Calculated properties

Task: estimate the r2SCAN+SOC result for the (101̄1) surface of Pt₇Ag₆ (space group R3̄m) (9.0-Å-thick slab).
Answer: work function 4.6 eV

Q: What does MS-B86bl give for a slab model of the (100) surface of SrPdZnSn₂ (thickness t ≈ 9 Å (ordered-cell indices), Au substitution at the outermost Pd sites)?
A: The work function is 3.8 eV.

Task: estimate the DFT (LDA) result for the (11-20) surface of TaWMo2C4 (space group P3m1) (7.3 Å film).
Answer: work function 4.6 eV

Q: What does DFT-PBEsol give for the (100) surface of La₂Pt₂In (space group P4/mbm) (11.8-Å-thick slab)?
A: The work function is 2.8 eV.

Q: What does DFT-r2SCAN give for the (100) surface of MgPtIn (space group I4mm) (5.2-Å-thick slab)?
A: The work function is 4.1 eV.

Q: What does HISS give for Ta(Nb) (site 1 of 2) in a sheet of Nb₂Se₃ (1/14 substitution) (remark: doubtful: the cells may differ in a second way, such as a distortion that only some of them made, so their differences needn't come from the stated change)?
A: The work function is 5.4 eV.

Task: estimate the DFT-HSE06 result for the (100) surface of Ag₂In₃Sn₂ (space group C2/m) (8.3-Å-thick slab).
Answer: work function 4.0 eV

Q: What does DFT-r2SCAN give for the (010) surface of Hf₂CuGe₂ (space group C2/m) (3.8-Å-thick slab)?
A: The work function is 4.4 eV.

Q: What does TASK give for the (001) surface of YbB12 (space group Fm-3m) (3.7 Å film) (remark: doubtful)?
A: The work function is 6.0 eV.
When YbB12 (phase not stated) is measured, the work function is 4.2 eV (compact sample, effective value at 1900 K, thermionic emission).

Q: What does r2SCAN+D3(BJ)+SOC give for the (101) surface of MoPt₅Cu₄ (space group P4/mmm) (10.9-Å-thick slab)?
A: The work function is 5.0 eV.

Q: What does DFT-PBEsol give for the (100) surface of TiWSi (space group Pnma) (10.0 Å film)?
A: The work function is 3.5 eV.

Q: What does r2SCAN+SOC give for the (010) surface of Hf₃NbCN₂ (space group Imm2) (11.3-Å-thick slab)?
A: The work function is 3.1 eV.

Task: estimate the optPBE-vdW result for the (001) surface of Sr₂Pd (space group Pnma) (19.3-Å-thick slab).
Answer: work function 2.8 eV

Q: What does DFT-PBEsol give for the (11-20) surface of Ti2RhN (space group R-3m) (5.8 Å film)?
A: The work function is 3.6 eV.

Q: What does DFT-r2SCAN give for a slab model of the (311) surface of IrSn₂ (thickness: approx. 8 Å)?
A: The work function is 4.6 eV.

Task: estimate the vdW-DF2 result for neutral Vac(S) (next to 1 Hf and 2 V) in a sheet of Hf₂VS₄Te₂ (27-atom supercell).
Answer: work function 5.2 eV

Task: estimate the DFT-HSE06 result for the (110) surface of CaYCu₂Ga₄ (space group Amm2) (8.9-Å-thick slab).
Answer: work function 3.2 eV

Task: estimate the DFT-PBEsol result for the (010) surface of CuTiGe (space group Pnma) (7.6-Å-thick slab).
Answer: work function 4.4 eV

Q: What does DFT-HSE06 give for the (100) surface of Y₂AuSi₂ (space group P4/mbm) (13.6-Å-thick slab)?
A: The work function is 3.0 eV.

Task: estimate the DFT-PBEsol result for the (11-20) surface of CaScCu2Ge2 (space group P-3m1) (4.2 Å film).
Answer: work function 3.8 eV

Q: What does DFT-PBEsol give for a slab model of the (112̄0) surface of LaTaSi₃ (roughly 9 angstroms thick, using the ordered phase's crystallographic axes)?
A: The work function is 4.4 eV.

Q: What does DFT-PBEsol give for the (100) surface of NbWMo₃ (space group I4mm) (11.1-Å-thick slab)?
A: The work function is 4.1 eV.

Q: What does r2SCAN+rVV10 give for the (100) surface of ScNiAlN (space group P4/nmm) (5.0-Å-thick slab)?
A: The work function is 3.8 eV.

Q: What does DFT-r2SCAN give for a slab model of the (100) surface of CaLa₂Pd (roughly 11 angstroms thick, using the ordered phase's crystallographic axes)?
A: The work function is 2.8 eV.